tetragonal Cs5NaS2 [I4/mcm]
functional: DFT-PBE
cell volume per atom: 58.2 Å³ per atom

trigonal Yb2CCl2 [P-3m1]
functional: DFT-r2SCAN
ρ: 6.59 g cm⁻³
decomposition energy (negative if stable): 234 meV atom⁻¹
crystal binding energy relative to isolated atoms: 4.35 eV per atom
N(EF): 0.92 per eV per atom

KNaAg2(CO3)2 [Cm]
functional: DFT-r2SCAN
ρ: 4.05 g cm⁻³
crystal binding energy relative to isolated atoms: 4.69 eV per atom

tetragonal Ra2HfO4 [I4/mmm], start: r²SCAN
functional: GW (G0W0@r2SCAN)
calculated band gap: 5.04 eV